First-principles data

the Bethe-Salpeter equation for an X-ray absorption spectrum (on r2SCAN's bands) gives (HF)2(OF2) (Cm) an O K-edge XANES first-peak cross section (BSE) of 10.834 Mb.

the Bethe-Salpeter equation for an X-ray absorption spectrum (on r2SCAN's bands) predicts that rhombohedral RbIO3 (rubidium iodate) (R3m, rhombohedral) has an O K-edge XANES first-peak cross section (BSE) of 2.905 Mb.